Simulation summary

| Compound | Space group | System | measured | Theory | Remark | Result |
|---|---|---|---|---|---|---|
| PbGeSn₂S₂Se₂ | P4/mmm, tetragonal | 1:1 superlattice | - | PET-OMat-S (machine-learned potential) | - | V/N 26 A^3/atom |
| HfSTe | - | freestanding sheet, 2L, θ = 180°, Te atop Hf | - | GGA-PBEsol | - | density of electronic states g(E) within roughly 0.2 eV on either side of the Fermi level 0.232 states/eV per atom |
| AgTaO3 | Pm-3m | - | AgTaO3 (perovskite type): density = 9.244 g/cm³ (X-ray cell volume) | GGA-PBE | - | mass density 8.785 g/cm^3; mean NN distance 2.162 Å; cell length a 3.993 Å; average distance from Ag to its 12 nearest neighbors 2.824 Å |
| MnNi₃Zn₄ | P4/mmm, tetragonal | - | - | GGA-PBE | doubtful: it includes the strain energy of another functional's geometry | formation energy from the elements -0.2 eV atom⁻¹ |
| Zr₂CN | P6̄m2, hexagonal | 2:2 superlattice | - | GGA-PBEsol | - | V/N 12 A^3/atom |
| ScGaInN₃ | Pm, monoclinic | 1:1 superlattice | - | GGA-PBEsol | - | electron band mass 0.21 m_0 |
| Sc₂AlInN₄ | I4̄m2, tetragonal | 1:1 superlattice | - | LDA | - | electron band mass 0.46 m_0 |
| Zn₄TeSSe₂ | P3m1, trigonal | 3:3 superlattice | - | r²SCAN | - | mass density 5.147 g/cm^3; mean NN distance 2.435 Å; cell length a 4.035 Å; cell length c 39.74 Å; average distance from S to its 4 nearest neighbors 2.404 Å; average distance from Te to its 4 nearest neighbors 2.580 Å |
| AgAuNi₂Pd₂Sn₂ | P3m1, trigonal | 2:2 superlattice | - | GGA-PBEsol | - | calculated band gap 0.0 eV |
| Nb₄CN₂ | I4̄m2, tetragonal | - | - | rSCAN | - | density of electronic states g(E) within roughly 0.4 eV on either side of the Fermi level 0.430 states/eV per atom |
| MoSe₂ | - | freestanding sheet, double layer, interlayer rotation 180°, Se–Se eclipsed across the interface | - | LDA | - | ionization potential 5.6 eV |
| CoNiCu2 | P2/c | 2 + 2 superlattice | - | EAM (force field) | - | bulk modulus 141 GPa |
| TaSe2 | - | sheet, two layers, turned 180°, Se over Se | - | GGA-PBEsol | - | density of electronic states g(E) within roughly 0.2 eV on either side of the Fermi level 0.793 states/eV per atom |
| In2SeS | - | sheet, two layers, parallel, Se over a hollow | - | PBE+D3(BJ) | - | cell length a 3.939 Å; mean NN distance 2.593 Å; height difference Δz between the highest and lowest atoms 13.46 Å; center-to-center interlayer distance 8.189 Å |
| InSe | - | freestanding sheet, double layer, interlayer rotation 180°, Se–Se eclipsed across the interface | - | PBE+D3(BJ) | - | cell length a 4.017 Å; mean NN distance 2.659 Å; height difference Δz between the highest and lowest atoms 14.48 Å; center-to-center interlayer distance 9.092 Å |
| CsKNa₂Au₄ | Pmmm, orthorhombic | 1:1 superlattice | - | GGA-PBE | - | density of electronic states g(E) within roughly 0.4 eV on either side of the Fermi level 0.144 states/eV per atom; modulus of rigidity (Hill average) 10.05 GPa; E_VRH 25.51 GPa |
| InGaTe2 | - | sheet, two layers, parallel, Te over a hollow | - | LDA (VWN) | - | calculated band gap 0.8 eV |
| Zr₄H₇O | P4̄3m, cubic | - | - | SevenNet-l3i5 (machine-learned potential) | - | V/N 10 A^3/atom |
| PdNiTe₄ | P2/m, monoclinic | - | - | GGA-PBEsol | - | V/N 23 A^3/atom |
| Al₄SbAs₃ | P3m1, trigonal | - | - | PW91 | - | calculated band gap 0.6 eV |
| Pd₂GeSi | Pmc2₁, orthorhombic | - | - | TPSS | - | V/N 15 A^3/atom |
| Be2IBr3 | Cm | - | - | LDA | - | electron band mass 0.28 m_0 |
| Co₃SiGe | P3m1, trigonal | 2:2 superlattice | - | GGA-PBEsol | - | formation energy from the elements -0.3 eV atom⁻¹ |
| GaS | - | freestanding sheet | - | HSE06@PBE | - | calculated smallest direct gap 3.728 eV |
| InGaSSe | - | freestanding sheet, parallel bilayer, Se-on-Ga stacking | - | revPBE+D3(BJ) | - | ionization potential 5.8 eV |
| CsLaHfZrO₆ | Amm2, orthorhombic | 2:2 superlattice | - | MACE-MPA-0+D3(BJ) (machine-learned potential) | - | formation energy from the elements -3.4 eV atom⁻¹ |
| LaGe2 | P6/mmm | - | - | GGA-PBEsol | - | density of electronic states g(E) within roughly 0.4 eV on either side of the Fermi level 0.604 states/eV per atom |
| WGeSi | I4mm, tetragonal | - | - | MACE-MPA-0 (machine-learned potential) | - | modulus of rigidity (Hill average) 149.8 GPa; E_VRH 364.1 GPa; elastic stiffness c11 388.1 GPa; elastic stiffness c12 154.4 GPa; elastic stiffness c13 107.2 GPa; elastic stiffness c33 409.2 GPa |
| K2SnGeSb2 | P3m1 | 1 + 1 superlattice | - | LDA | - | modulus of rigidity (Hill average) 16.31 GPa; E_VRH 41.03 GPa; maximum phonon frequency at Γ (simulation cell) 206.0 1/cm; Voigt-Reuss-Hill Poisson ratio ν_VRH 0.258; isotropic aggregate VP 3.377 km/s; transverse elastic wave velocity in the polycrystal 1.929 km/s |
| CaPbSn2F4I4 | P4mm | 1 + 1 superlattice | - | LDA | doubtful: it includes the strain energy of another functional's geometry | formation energy from the elements -2.0 eV atom⁻¹ |
| Fe₂CoNi | P4/mmm, tetragonal | - | - | GGA-PBE | - | density of electronic states g(E) within roughly 0.4 eV on either side of the Fermi level 1.063 states/eV per atom; spin polarization P close to the Fermi level -46.95 %; maximum site-projected spin moment 2.601 μ_B |
| SnS2 | - | sheet | - | PBE+D3(BJ) | - | ionization potential 6.8 eV |